DFT results

Formula	Case	Method	Remark	Result
vacuum-separated ZrO₂ (001) slab containing 12 cation planes and constructed from the non-centrosymmetric orthorhombic structure (space group Pca2_1)	polar axis [001], adsorbed species: OH⁻ (positive face) and H⁺ (negative face), 1 each per 27 Å²	r²SCAN+rVV10	not checked against measurements	mean bond length of O bound to 2 cations (at the polarization's positive face) 2.00 Å; mean Bader charge of O bound to 2 cations (at the polarization's positive face) -1.29 e; mean bond length of O bound to 4 cations (at the polarization's positive face) 2.22 Å; mean Bader charge of O bound to 4 cations (at the polarization's positive face) -1.37 e; mean bond length of OH bound to 2 cations (at the polarization's positive face) 2.25 Å; mean Bader charge of OH bound to 2 cations (at the polarization's positive face) -0.71 e
a free-standing (100) film of 8 cation layers cut from rutile (P42/mnm) TiO2	bare	r²SCAN+rVV10	not checked against measurements	mean bond length of O bound to 2 cations (at the surface) 1.84 Å; mean Bader charge of O bound to 2 cations (at the surface) -1.06 e; mean bond length of O bound to 3 cations (at the surface) 1.99 Å; mean Bader charge of O bound to 3 cations (at the surface) -1.20 e
substrate-free HfO₂ film 5 cation layers thick, cut parallel to the (111) plane of the monoclinic P21/c crystal	pristine surfaces, ε_biaxial = +3%	r²SCAN+rVV10	not checked against measurements	mean bond length of O bound to 2 cations (at the surface) 2.03 Å; mean Bader charge of O bound to 2 cations (at the surface) -1.29 e; mean bond length of O bound to 3 cations (at the surface) 2.14 Å; mean Bader charge of O bound to 3 cations (at the surface) -1.32 e; mean bond length of O bound to 4 cations (at the surface) 2.23 Å; mean Bader charge of O bound to 4 cations (at the surface) -1.34 e
a free-standing (100) film of 2 cation layers cut from polar orthorhombic (Pca21) Hf0.5Zr0.5O2	polar axis c, Hf and Zr in alternate planes, with 2 H2O taken up on each face per 26 Å² cell	r²SCAN+rVV10	not checked against measurements	mean bond length of O bound to 2 cations (at the polarization's negative face) 2.01 Å; mean Bader charge of O bound to 2 cations (at the polarization's negative face) -1.26 e; mean bond length of O bound to 3 cations (at the polarization's negative face) 2.14 Å; mean Bader charge of O bound to 3 cations (at the polarization's negative face) -1.34 e; mean bond length of O bound to 4 cations (at the polarization's negative face) 2.18 Å; mean Bader charge of O bound to 4 cations (at the polarization's negative face) -1.33 e
freestanding (112̄0)-oriented α-Al₂O₃ (corundum structure, R3̄c) film 6 cation layers thick	4.8 × 4.8 × 13.0 Å cell setting, bare surfaces, lateral lattice parameters relaxed, areas from the unrelaxed slab	r²SCAN+rVV10	not checked against measurements	mean bond length of O bound to 2 cations (at the surface) 1.72 Å; mean Bader charge of O bound to 2 cations (at the surface) -1.62 e; mean bond length of O bound to 3 cations (at the surface) 1.83 Å; mean Bader charge of O bound to 3 cations (at the surface) -1.65 e; mean bond length of O bound to 4 cations (at the surface) 1.96 Å; mean Bader charge of O bound to 4 cations (at the surface) -1.68 e
free-standing GeO₂ in the rutile structure (P42/mnm, (101) slab, thickness = 7 cation layers)	clean surface	r²SCAN+rVV10	not checked against measurements	mean bond length of O bound to 2 cations (at the surface) 1.83 Å; mean Bader charge of O bound to 2 cations (at the surface) -1.22 e